First-principles data

Ba2FeTaO6 (space group Fm-3m)
functional: DFT (r2SCAN)
net magnetic moment μ: 0.0 μB/atom

YScIn2N4 (space group Fmmm), +1.5% uniaxial strain along [010]
functional: DFT (PBE)
effective mass of electrons: 0.18 m_e

SnSi₅C₂Ge₄ (space group Pm, No. 6), -0.5% (001) biaxial strain
functional: DFT (PBEsol)
remark: doubtful
average DOS within approximately ±0.4 eV of the Fermi level: 0.209 states/eV per atom
strain energy E_s: 0.553 meV atom⁻¹

BaHgF4 (space group R-3m)
functional: DFT (PBEsol)
volume: 17 Å3/atom